First-principles data

According to MEAM (force field), CrCo3 in R-3m has an incompressibility of 205 GPa.

At the SevenNet-l3i5+D3(BJ) (machine-learned potential) level, Cs3MgCl5 in I4/mcm, tetragonal shows an incompressibility of 13 GPa.

At the r2SCAN level, cubic perovskite BaRuO3 in Pm-3m, cubic (P = 4 GPa) (remark: doubtful) shows an incompressibility of 192 GPa.

In the lab, LiI (Fm-3m) shows a bulk modulus of 17.26 GPa (NaCl structure, ultrasonic). At the r2SCAN level, LiI in Fm-3m, cubic shows an incompressibility of 21 GPa.